{"compound": "ordered HfGa0.5Al1.5", "space_group": "R-3m", "method": "PET-OMAD-S (machine-learned potential)", "GH [GPa]": 84.16, "Hill-averaged Young's modulus [GPa]": 203.0, "elastic stiffness c11 [GPa]": 226.4, "elastic stiffness c12 [GPa]": 57.32, "elastic stiffness c13 [GPa]": 59.96, "elastic stiffness c33 [GPa]": 227.9}
{"compound": "PdNiF6", "space_group": "R-3", "method": "LDA+U", "largest atomic spin magnetic moment [Bohr magnetons]": 1.818}
{"compound": "Br6GeNa2Pb", "space_group": "R3", "system": "under 3 GPa", "method": "r²SCAN", "static k value": 25.5}
{"compound": "Sc4Pt4BiSb3", "space_group": "P-43m", "method": "r²SCAN", "density [g/cm^3]": 9.765, "nearest-neighbor distance averaged over all atoms [Å]": 2.750, "a-axis length [Å]": 6.390, "Sb–neighbour distance averaged over the 4 closest atoms [Å]": 2.750, "Bi–neighbour distance averaged over the 4 closest atoms [Å]": 2.819}
{"compound": "NiSbAs", "space_group": "P21/c", "method": "r²SCAN", "E_f [eV per atom]": -0.23}
{"compound": "AgAlF6Tl2", "space_group": "Fm-3m", "method": "PBEsol", "atomic volume [Å³ per atom]": 15.1}
{"compound": "CN2OSr2", "space_group": "R-3m", "method": "HSE06", "a-axis length [Å]": 3.815, "c [Å]": 24.21, "density [g/cm^3]": 3.775, "nearest-neighbor distance averaged over all atoms [Å]": 1.914}
{"compound": "LaPt2Si2Zn", "space_group": "P-3m1", "method": "r²SCAN", "ρab (phonon-limited, 300 K) [uOhm cm]": 35.00, "c-axis ρe-ph at 300 K [uOhm cm]": 80.28, "electron-phonon coupling parameter": 1.044, "electron mean free path at 300 K [nm]": 3.450}
{"compound": "BiHf2NaO6", "space_group": "R3", "system": "uniaxially strained by +3% along [11-20]", "method": "TASK", "theoretical E_gap [eV]": 4.68}
{"compound": "Al2Cu2Se3Te", "space_group": "C2", "method": "PET-MAD-S 1.6 (machine-learned potential)", "atomic volume [Å³ per atom]": 23.0}
{"compound": "N2SrTa", "space_group": "R-3m", "system": "in the unit cell of CaTaN2", "method": "r²SCAN+D3(BJ)", "near-Fermi-level density of states (DOS, window half-width ≈ 0.2 eV) [states/eV per atom]": 0.314, "avg. Fermi velocity vF [10⁵ m/s]": 6.106}
{"compound": "L10 FePt", "space_group": "P4/mmm", "system": "uniaxially strained by +2% along [100]", "method": "r²SCAN", "wavenumber of the lowest-lying optical phonon at the Brillouin zone centre (negative if imaginary) [1/cm]": 160.4}
{"compound": "ZrTiPd", "space_group": "Cmcm", "method": "LAK", "remark": "doubtful: it includes the strain energy of another functional's geometry", "energy relative to the composition-weighted average of Zr2Pd and Ti2Pd in their I4/mmm forms [meV per atom]": 40.62}
{"compound": "CsLi2RbSe2", "space_group": "P4mm", "method": "PBEsol", "E_f [eV per atom]": -1.20}
{"compound": "SbTaTi", "space_group": "P4/nmm", "method": "LDA", "atomic volume [Å³ per atom]": 18.0}
{"compound": "AlAs3Ga3P", "space_group": "R3m", "system": "biaxially strained by -1.2% in the (11-20) plane", "method": "HSE06", "theoretical E_gap [eV]": 1.86}
{"compound": "NiAgSn8", "space_group": "C222", "method": "PBEsol", "wavenumber of the lowest-lying optical phonon at the Brillouin zone centre (negative if imaginary) [1/cm]": 37.07}
{"compound": "AlCo2Ta", "space_group": "Fm-3m", "system": "ε = -2.25% along [110], all other strain components zero", "method": "r²SCAN", "nearest-neighbor distance averaged over all atoms [Å]": 2.524, "minimum distance from Co to its nearest neighbors [Å]": 2.522, "maximum first-shell Co–neighbour separation r_max [Å]": 2.567}
{"compound": "AgCsLi2S4Sn2", "space_group": "Cm", "method": "r²SCAN", "remark": "without LO-TO splitting", "highest-frequency Γ mode without LO–TO splitting [1/cm]": 482}
{"compound": "rocksaline MgMoN2", "method": "rMGGAC", "theoretical smallest valence-to-conduction band gap at the same k-point [eV]": 1.813}
{"compound": "GaInO4Zn", "space_group": "R3m", "system": "biaxially strained by -2% in the (0001) plane", "method": "optPBE-vdW", "energy difference ΔE with respect to the unstrained lattice [meV per atom]": 8.574, "mean in-plane stress (negative in compression) [GPa]": -5.715}
{"compound": "brownmillerite Sr2In2O5", "space_group": "Ima2", "system": "+2% uniaxial strain along [001]", "method": "mBJ", "theoretical smallest valence-to-conduction band gap at the same k-point [eV]": 2.751}
{"compound": "C", "space_group": "Fd-3m", "system": "uniaxially strained by -1.2% along [111]", "method": "r²SCAN+D4", "wavenumber of the lowest-lying optical phonon at the Brillouin zone centre (negative if imaginary) [1/cm]": 1333, "mean electronic dielectric constant ε∞": 5.756, "n∞ (orientational average)": 2.399, "refractive index difference ne − no": -0.030, "experimental value": "unstrained C (diamond, Fd-3m): electronic permittivity = 5.66 (square of optical refractive index), refractive index = 2.42 (average index); unstrained C (graphite, P63/mmc): size of the birefringence = 0.5 (single crystal)"}
{"compound": "Cd3Se2Te3Zn2", "space_group": "R3m", "system": "biaxially strained by -0.75% in the (0001) plane", "method": "r²SCAN", "wavenumber of the lowest-lying optical phonon at the Brillouin zone centre (negative if imaginary) [1/cm]": 23.77}
{"compound": "NNb2Ti", "space_group": "P4/nmm", "system": "in the unit cell of HfNb2N", "method": "r²SCAN", "nearest-neighbor distance averaged over all atoms [Å]": 2.236, "⟨dNN⟩ (Ti site, 5-fold coordination) [Å]": 2.255}
{"compound": "AsGeRu2Sr", "space_group": "I4mm", "method": "r²SCAN", "atomic volume [Å³ per atom]": 19.2}
{"compound": "AsNbNi", "space_group": "P-62m", "system": "in the unit cell of MoNiAs", "method": "r²SCAN", "electrical resistivity at 300 K [uOhm cm]": 56.4}
{"compound": "Al2As3In3Sb2", "space_group": "R3m", "method": "TASK", "theoretical E_gap [eV]": 0.37}
{"compound": "AuIrTi4", "space_group": "P4/mmm", "system": "in the unit cell of Ti4IrCu", "method": "PET-OMat-S (machine-learned potential)", "remark": "without LO-TO splitting", "highest-frequency Γ mode without LO–TO splitting [1/cm]": 351}
{"compound": "Cu2GaTi", "space_group": "F-43m", "method": "PBEsol", "relative energy vs. the Fm-3m polymorph [meV per atom]": 53.77, "ν_VRH": 0.360}
{"compound": "Nb10SnPb", "space_group": "C2/m", "method": "PET-OMat-S (machine-learned potential)", "E_f [eV per atom]": -0.01}
{"compound": "CaMg5Bi4", "space_group": "P-3m1", "method": "r²SCAN", "electron effective mass m* [mₑ]": 0.25}